Computed values

Formula & Space group & Theory & Result & experiment \\
\hline
CdCl$_{6}$CrNa & P$\bar{3}$1c & r2SCAN+U+rVV10 & unsigned quadrupole coupling constant (QCC) of Cl 21.7 MHz; highest nuclear quadrupole resonance frequency of chlorine 12.0 MHz & - \\
BrLi$_{3}$Mg$_{2}$O$_{6}$ & C2/m & r2SCAN meta-GGA & principal component of the electric field gradient at the magnesium site 0.43 ×10²¹ V/m²; asymmetry parameter of the electric field gradient at Mg 0.19; unsigned quadrupole coupling constant (QCC) of Mg 2.05 MHz; highest nuclear quadrupole resonance frequency of magnesium 0.609 MHz; principal component of the electric field gradient at the bromine site -1.77 ×10²¹ V/m²; asymmetry parameter of the electric field gradient at Br 0.55 & - \\
BiGaO3 & P4mm & r2SCAN + SOC & SOC-corrected r2SCAN band gap 2.00 eV & - \\
LaRhTe & F$\bar{4}$3m & r2SCAN+rVV10 & minimum La–Rh interatomic distance 2.91 Å; minimum Rh–Te interatomic distance 2.91 Å & - \\
RhAuZn2 & P4/mmm & r2SCAN meta-GGA & mean Bader charge on rhodium atoms -0.40 e; mean Bader charge on gold atoms -0.64 e; mean Bader charge on zinc atoms 0.52 e & - \\
Au$_{2}$BrCs$_{3}$ & P4/mmm & r2SCAN shifted to the HSE06 gap + SOC & ordinary-ray index of refraction at a wavelength of 589 nm 2.51; index of refraction along c at a wavelength of 589 nm 2.38 & - \\
C$_{14}$H$_{21}$NO$_{4}$ & P$\bar{1}$ & r2SCAN+rVV10 & bandgap pressure coefficient α$_{P}$ -43.0 meV/GPa; calculated hydrostatic deformation potential of the gap (dE_g/dlnV) 0.49 eV; calculated a$_{V}$ (lowest direct gap) 0.44 eV; hydrostatic bulk modulus 11.4 GPa & - \\
monoclinic BaBiO$_{3}$ & C2/m & r2SCAN meta-GGA & distance to the convex hull 0.0 meV/atom; cohesive energy of the solid 4.56 eV per atom; ρ 7.90 g cm⁻³; formation energy per atom including spin-orbit coupling -1.897 eV per atom & BaBiO3 (orthorhombic): density 7.88 g/cm³ \\